Calculated properties

Calculations on an O atom (bonded to 1 In, 1 Ga and 2 Zn; 2.91 Å from the defect) at interstitial H (charge -1; as H on metal; nearest metals Zn at 1.6 Å, Zn at 1.8 Å, Ga at 3.0 Å, Zn at 3.4 Å and Zn at 3.4 Å) in amorphous phase of InGaZnO4 (3 K/ps quench) with DFT-r2SCAN (remark: not checked against measurements; a learned potential made the glass; usually not the lowest form at this charge; includes a lasting rearrangement of the glass; without the cell's charged background, about 0.2 eV higher per unit of positive charge; with the core hole its sign may differ) yield an O 1s BE shift (initial state only) vs. mean O BE of the defect-free film of 0.16 eV and a defect-induced initial-state shift in the O 1s binding energy of the same atom of -0.14 eV. Calculations on an O atom (bonded to 1 In and 2 Ga; 2.94 Å from the defect) at an O vacancy holding one H (charge +1; as H on metal; the missing O was bonded to 3 Ga; nearest metals Ga at 1.8 Å, Ga at 2.0 Å, Ga at 2.1 Å, Ga at 2.8 Å and Ga at 3.4 Å) in amorphous 1:4:1 indium-gallium-zinc oxide with DFT-r2SCAN (remark: not checked against measurements; a learned potential made the glass; without the cell's charged background, about 0.2 eV higher per unit of positive charge; with the core hole its sign may differ) yield an O 1s BE shift (initial state only) vs. mean O BE of the defect-free film of 0.11 eV and a defect-induced initial-state shift in the O 1s binding energy of the same atom of 0.19 eV. Calculations on an O atom (neighbours Ga at 1.87 Å (which has 4 O), Ga at 2.07 Å (5 O), Zn at 2.20 Å (5 O), In at 2.21 Å (5 O); 3.01 Å from the defect) at interstitial H (charge -1; as H on metal; nearest metals Zn at 1.6 Å, In at 2.2 Å, Ga at 2.2 Å, Ga at 3.3 Å and Zn at 3.6 Å) in amorphous 1:2:1 indium-gallium-zinc oxide with DFT-r2SCAN (remark: not checked against measurements; a learned potential made the glass; usually not the lowest form at this charge; includes a lasting rearrangement of the glass; without the cell's charged background, about 0.2 eV higher per unit of positive charge; with the core hole its sign may differ) yield an O 1s BE shift (initial state only) vs. mean O BE of the defect-free film of 0.16 eV and a defect-induced initial-state shift in the O 1s binding energy of the same atom of 0.59 eV. With DFT-r2SCAN, we obtain for an O atom (bonded to 4 In; 2.72 Å from the defect) at an O vacancy holding one H (charge +1; as H on metal; the missing O was bonded to 2 In, 1 Ga and 1 Zn; nearest metals Ga at 1.9 Å, In at 2.4 Å, In at 2.5 Å, Zn at 2.6 Å and In at 3.4 Å) in amorphous 3:1:1 indium-gallium-zinc oxide (remark: not checked against measurements; a learned potential made the glass; without the cell's charged background, about 0.2 eV higher per unit of positive charge; with the core hole its sign may differ) an O 1s BE shift (initial state only) vs. mean O BE of the defect-free film of -0.08 eV and a defect-induced initial-state shift in the O 1s binding energy of the same atom of 0.11 eV. Calculations on an O atom (bonded to 2 Ga and 1 Zn; 3.47 Å from the defect) at interstitial H (charge -1; as a hydroxyl; nearest metals Zn at 2.5 Å, Zn at 2.6 Å, Zn at 2.7 Å, Ga at 2.8 Å and Ga at 2.8 Å) in amorphous In-Ga-Zn oxide (In:Ga:Zn = 1:3:6) with DFT-r2SCAN (remark: not checked against measurements; a learned potential made the glass; metals trap two of the electrons, and in HSE06 such forms are almost never as stable as charge +1; without the cell's charged background, about 0.2 eV higher per unit of positive charge; with the core hole its sign may differ) yield an O 1s BE shift (initial state only) vs. mean O BE of the defect-free film of -0.15 eV and a defect-induced initial-state shift in the O 1s binding energy of the same atom of 0.02 eV. Calculations on an O atom (bonded to 1 In, 1 Ga and 2 Zn; 3.69 Å from the defect) at interstitial H (charge +1; as a hydroxyl; nearest metals In at 2.5 Å, In at 2.7 Å, In at 2.8 Å, Zn at 2.8 Å and In at 2.9 Å) in amorphous 2:1:2 indium-gallium-zinc oxide with DFT-r2SCAN (remark: not checked against measurements; a learned potential made the glass; includes a lasting rearrangement of the glass; without the cell's charged background, about 0.2 eV higher per unit of positive charge; with the core hole its sign may differ) yield an O 1s BE shift (initial state only) vs. mean O BE of the defect-free film of -0.05 eV and a defect-induced initial-state shift in the O 1s binding energy of the same atom of 0.15 eV. With DFT-r2SCAN, we obtain for an O atom (bonded to 1 In, 1 Ga and 1 Zn; 2.95 Å from the defect) at interstitial H (charge -1; as a hydroxyl; nearest metals Zn at 2.2 Å, In at 2.5 Å, In at 2.6 Å, Ga at 2.7 Å and Zn at 2.7 Å) in amorphous 2:2:1 indium-gallium-zinc oxide (remark: not checked against measurements; a learned potential made the glass; metals trap two of the electrons, and in HSE06 such forms are almost never as stable as charge +1; includes a lasting rearrangement of the glass; without the cell's charged background, about 0.2 eV higher per unit of positive charge; with the core hole its sign may differ) an O 1s BE shift (initial state only) vs. mean O BE of the defect-free film of -0.17 eV and a defect-induced initial-state shift in the O 1s binding energy of the same atom of 0.10 eV. Calculations on an O atom (neighbours In at 2.04 Å (which has 4 O), Zn at 2.13 Å (5 O), Zn at 2.14 Å (5 O), Zn at 2.15 Å (4 O); 2.78 Å from the defect) at an O vacancy holding one H (charge +1; as H on metal; the missing O was bonded to 1 In and 3 Zn; nearest metals In at 1.9 Å, Zn at 2.0 Å, Zn at 2.0 Å, Zn at 2.3 Å and Zn at 3.4 Å) in amorphous In-Zn-O with In:Zn = 1:3 with DFT-r2SCAN (remark: not checked against measurements; a learned potential made the glass; includes a lasting rearrangement of the glass; without the cell's charged background, about 0.2 eV higher per unit of positive charge; with the core hole its sign may differ) yield an O 1s BE shift (initial state only) vs. mean O BE of the defect-free film of 0.33 eV and a defect-induced initial-state shift in the O 1s binding energy of the same atom of 0.37 eV. Calculations on an O atom (bonded to 2 In and 1 Ga; 2.81 Å from the defect) at an O vacancy (charge +2; the missing O was bonded to 3 In and 1 Zn; nearest metals In at 2.2 Å, In at 2.2 Å, In at 2.4 Å, Zn at 2.9 Å and In at 3.6 Å) in amorphous 2:1:1 indium-gallium-zinc oxide with DFT-r2SCAN (remark: not checked against measurements; a learned potential made the glass; includes a lasting rearrangement of the glass; without the cell's charged background, about 0.2 eV higher per unit of positive charge; with the core hole its sign may differ) yield an O 1s BE shift (initial state only) vs. mean O BE of the defect-free film of -0.03 eV and a defect-induced initial-state shift in the O 1s binding energy of the same atom of 0.15 eV. Calculations on an O atom (bonded to 3 In and 1 Zn; 3.23 Å from the defect) at interstitial H (charge -1; as H on metal; nearest metals In at 1.8 Å, Zn at 1.8 Å, Ga at 2.8 Å, In at 2.9 Å and Zn at 3.0 Å) in amorphous 4:2:3 indium-gallium-zinc oxide with DFT-r2SCAN (remark: not checked against measurements; a learned potential made the glass; usually not the lowest form at this charge; without the cell's charged background, about 0.2 eV higher per unit of positive charge; with the core hole its sign may differ) yield an O 1s BE shift (initial state only) vs. mean O BE of the defect-free film of 0.28 eV and a defect-induced initial-state shift in the O 1s binding energy of the same atom of -0.10 eV. Calculations on an O atom (bonded to 2 In and 1 Ga; 3.25 Å from the defect) at an O vacancy (charge 0; the missing O was bonded to 1 In and 2 Ga; nearest metals Ga at 1.6 Å, Ga at 1.9 Å, In at 2.0 Å, Ga at 3.2 Å and In at 3.2 Å) in amorphous In-Ga-O with In:Ga = 3:1 with DFT-r2SCAN (remark: not checked against measurements; a learned potential made the glass; with the core hole its sign may differ) yield an O 1s BE shift (initial state only) vs. mean O BE of the defect-free film of 0.03 eV and a defect-induced initial-state shift in the O 1s binding energy of the same atom of -0.07 eV. With DFT-r2SCAN, we obtain for an O atom (neighbours Zn at 1.92 Å (which has 4 O), Ga at 1.97 Å (5 O), In at 2.06 Å (5 O); 2.42 Å from the defect) at an O vacancy holding one H (charge -1; as H on metal; the missing O was bonded to 2 In and 2 Zn; nearest metals Zn at 1.9 Å, In at 1.9 Å, Zn at 2.3 Å, In at 2.6 Å and Zn at 3.7 Å) in amorphous 2:1:3 indium-gallium-zinc oxide (remark: not checked against measurements; a learned potential made the glass; it may ionize in a larger cell; metals trap two of the electrons, and in HSE06 such forms are almost never as stable as charge +1; without the cell's charged background, about 0.2 eV higher per unit of positive charge; with the core hole its sign may differ) an O 1s BE shift (initial state only) vs. mean O BE of the defect-free film of -0.76 eV and a defect-induced initial-state shift in the O 1s binding energy of the same atom of -0.69 eV. Calculations on an O atom (bonded to 1 In, 1 Ga and 1 Zn; 2.93 Å from the defect) at interstitial H (charge -1; as H on metal; nearest metals Zn at 1.6 Å, Zn at 1.7 Å, In at 2.7 Å, In at 3.4 Å and Ga at 3.6 Å) in amorphous 5:1:6 indium-gallium-zinc oxide with DFT-r2SCAN (remark: not checked against measurements; a learned potential made the glass; usually not the lowest form at this charge; includes a lasting rearrangement of the glass; without the cell's charged background, about 0.2 eV higher per unit of positive charge; with the core hole its sign may differ) yield an O 1s BE shift (initial state only) vs. mean O BE of the defect-free film of -0.45 eV and a defect-induced initial-state shift in the O 1s binding energy of the same atom of -0.29 eV. Calculations on an O atom (bonded to 4 Ga; 3.14 Å from the defect) at interstitial H (charge -1; as a hydroxyl; nearest metals Ga at 2.6 Å, Ga at 2.6 Å, Ga at 2.8 Å, Ga at 2.8 Å and Ga at 2.9 Å) in a-Ga2O3 with DFT-r2SCAN (remark: not checked against measurements; a learned potential made the glass; metals trap two of the electrons, and in HSE06 such forms are almost never as stable as charge +1; without the cell's charged background, about 0.2 eV higher per unit of positive charge; with the core hole its sign may differ) yield an O 1s BE shift (initial state only) vs. mean O BE of the defect-free film of 0.01 eV and a defect-induced initial-state shift in the O 1s binding energy of the same atom of 0.14 eV. With DFT-r2SCAN, we obtain for an O atom (bonded to 1 Ga and 3 Zn; to 1 Ga and 2 Zn without the defect; 3.19 Å from the defect) at interstitial H (charge -1; as H on metal; nearest metals Ga at 1.6 Å, Ga at 2.4 Å, Zn at 2.4 Å, Ga at 2.8 Å and Zn at 2.9 Å) in amorphous 1:3:2 indium-gallium-zinc oxide (remark: not checked against measurements; a learned potential made the glass; usually not the lowest form at this charge; includes a lasting rearrangement of the glass; without the cell's charged background, about 0.2 eV higher per unit of positive charge; with the core hole its sign may differ) an O 1s BE shift (initial state only) vs. mean O BE of the defect-free film of -0.46 eV and a defect-induced initial-state shift in the O 1s binding energy of the same atom of -0.18 eV. Calculations on an O atom (bonded to 2 Ga and 1 Zn; 2.60 Å from the defect) at interstitial H (charge -1; as H on metal; nearest metals Zn at 1.8 Å, In at 1.9 Å, Zn at 2.9 Å, Ga at 3.0 Å and Zn at 3.2 Å) in amorphous 1:1:2 indium-gallium-zinc oxide with DFT-r2SCAN (remark: not checked against measurements; a learned potential made the glass; usually not the lowest form at this charge; without the cell's charged background, about 0.2 eV higher per unit of positive charge; with the core hole its sign may differ) yield an O 1s BE shift (initial state only) vs. mean O BE of the defect-free film of -0.11 eV and a defect-induced initial-state shift in the O 1s binding energy of the same atom of -0.23 eV.